First-principles data

compound & system & functional & remark & result \\
\hline
bare (0001) face of beta-Si3N4 & C atom (in C6H18N3Si; bonded to 3 H and N; C-N 1.49 Å) of reacted SiH(NMe2)3 (split into C6H18N3Si (on N and Si) and H (on N)), coverage 0.67 per nm² & r2SCAN ΔSCF on r2SCAN+rVV10 geometries & not checked against measurements; the surface is metastable, as it has a lower form; other products may be lower & chemical shift ΔEb of the C 1s core level relative to C with 3 H and one N as bonded neighbours in an isolated HSi(NMe2)3 molecule -0.61 eV; C 1s core-electron binding-energy shift excluding final-state relaxation, relative to C coordinated by 3 H and N in gas-phase SiH(NMe₂)₃ 0.63 eV; screening part of the carbon 1s chemical shift, ref. C bound to 3 H and N in gaseous 3DMAS -1.24 eV \\
w-AlN(0001) capacitor (Pt(111) electrodes, shorted, V = 0) & 8 cation planes thick, fcc Pt strained to fit the film, single domain, with 1/3 O added for each outermost cation at its top interface, polarized away from the top interface & PBEsol with a finer k-mesh on r2SCAN+rVV10 geometries & not checked against measurements; an electrode reconstructed; an interface reacted; an electrode reconstructed in the reference capacitor; includes any change in the interface's reconstruction & oxidation energy of the stoichiometric interface (relative to O2 at 0 K, uncorrected) -2.28 eV per O added \\